Computed values

r2SCAN gives KRb3Pd2O4 in Cm an average distance from Rb to its 17 nearest neighbors of 3.270 Å and an average distance from K to its 17 nearest neighbors of 3.269 Å.